With r²SCAN, we obtain for Ba3Ca4Sn4Sr (Pm, no. 6) a formation energy from the elements of -0.82 eV per atom.

With r²SCAN, we obtain for Cr6SnGe (P-3m1) (2 + 2 superlattice) a formation energy from the elements of 0.39 eV per atom.

Calculations on AlTe (P63/mmc) with r²SCAN yield a formation energy from the elements of -0.21 eV per atom.

With r²SCAN, we obtain for GeHfNi (P-6m2, no. 187) a formation energy from the elements of -0.69 eV per atom.

With PBEsol, we obtain for GeMg2O6Si (Amm2, no. 38) (2 + 2 superlattice) a formation energy from the elements of -2.44 eV per atom.

With PBEsol, we obtain for CoNiPt2 (Pmmm, no. 47) (3 + 3 superlattice) a formation energy from the elements of -0.09 eV per atom.

With rev-vdW-DF2, we obtain for At4BaSr (P-3m1, no. 164) (1 + 1 superlattice) a formation energy from the elements of -1.71 eV per atom.

With LDA, we obtain for AsGa2In2P2Sb (P-4, no. 81) (2 + 2 superlattice) (remark: doubtful: it includes the strain energy of another functional's geometry) a formation energy from the elements of -0.20 eV per atom.